DFT results

beta1-ThK<sub>2</sub>F<sub>6</sub>, neutral missing K atom (VK), simulation box of 27 atoms | r2SCAN meta-GGA | cell spin magnetic moment: 1 μB | max. atomic spin moment m<sub>s</sub>: 0.173 μB
AlGaBaTe<sub>4</sub>, slab cut parallel to the (100) plane, ~8 Å thick, indexed on the ordered crystal's axes, outermost Te replaced by Se | HSEsol | calculated band gap: 2.75 eV
Sc<sub>8</sub>CAs<sub>3</sub>S<sub>3</sub> (R-3m), Si-for-As substitution (SiAs), site fraction 1/6 | r2SCAN+D3(BJ)-ATM | density of states within about 0.4 eV of the Fermi energy: 0.499 states/eV per atom
ZrHfO<sub>4</sub> (I4<sub>1</sub>/a) | SevenNet-l3i5 (machine-learned potential) | formation energy referenced to the P42/nmc phases of HfO<sub>2</sub> and ZrO<sub>2</sub>: 0.644 meV atom⁻¹